Calculated properties

With GGA-PBE, we obtain for SnCSi$_{2}$O$_{8}$ in C2 (under biaxial strain of -1.5% in the (001) plane) (remark: doubtful) a harmonic average of the effective mass of holes over crystal directions of 3.567 m0.
With MACE-MPA-0 (machine-learned potential), we obtain for Li2SrTa2Se7 in I4/mmm a lowest ω$_{opt}$(Γ) (< 0 if imaginary) of -71.50 cm-1.
With SevenNet-0 (machine-learned potential), we obtain for Al2GeSiO7 in Cm a volume per atom of 10.8 Å3/atom.
Calculations on a sheet of WMoSe4 (+3% biaxial strain in its plane) with Stillinger-Weber (force field) yield a lowest ω$_{opt}$(Γ) (< 0 if imaginary) of 120.1 cm-1.
With PBE+U, we obtain for GeCO4 in F-43m (remark: without LO-TO splitting) a highest phonon wavenumber at q = 0 (without LO–TO splitting) of 1225 cm-1.
Calculations on Hg$_{2}$SSe in P6$_{3}$mc with GGA-PBE yield a ΔE$_{f}$ of -0.19 eV/atom.
With optB88-vdW, we obtain for Mo$_{3}$WS$_{8}$ in Pmm2 (under biaxial strain of -2.4% in the (010) plane) (remark: doubtful) a conduction-band effective mass of 0.70 m0.
Calculations on GaAl3O6 in R3 with GGA-PBEsol yield a conduction-band effective mass of 0.37 m0.
With LDA (VWN), we obtain for HfSSe in P2/m (+1.5% biaxial strain in the (100) plane) a computed smallest direct gap of 0.546 eV.
With GGA-PBE, we obtain for Ni$_{3}$Ru$_{3}$Sc$_{2}$C$_{2}$ in P$\bar{4}$m2 a DOS within ~0.2 eV of E$_{F}$ of 0.644 states/eV per atom, a Voigt–Reuss–Hill shear modulus of 47.48 GPa, an E$_{Hill}$ of 132.4 GPa, an elastic stiffness constant C$_{11}$ of 356.5 GPa, an elastic stiffness constant C$_{12}$ of 139.3 GPa and an elastic stiffness constant C$_{13}$ of 137.1 GPa.
With r2SCAN meta-GGA, we obtain for TiMg in R$\bar{3}$m (in the MgHf lattice) a lowest ω$_{opt}$(Γ) (< 0 if imaginary) of 113.5 cm-1.
Calculations on Al$_{3}$Co in P4/mmm (under biaxial strain of +1.6% in the (001) plane) with DFT-LDA yield a volume per atom of 13.7 Å3/atom.
Calculations on Al$_{2}$NP in R3m with GGA-PBEsol yield a unit cell dimension a of 3.446 Å, a unit-cell parameter c of 17.44 Å, a ρ$_{calc}$ of 2.749 g/cm^3, an average distance from each atom to its closest neighbor of 2.027 Å, a shortest N–neighbor distance in the first coordination shell of 1.901 Å and a distance from nitrogen to the furthest atom in its first coordination sphere of 2.054 Å.
Calculations on ScIn2Al3N6 in P31m with GGA-PBE yield a computed band-gap energy of 2.21 eV.
With GGA-PBE, we obtain for In2GaAl3P6 in P3m1 (remark: doubtful) a low-frequency dielectric constant of 11.8.
Calculations on Ti$_{2}$ScLuO$_{7}$ in C2/c with GGA-PBEsol yield an E − E(C2 ordering) of 4.080 meV/atom and a harmonic average of the effective mass of holes over crystal directions of 1.414 m0.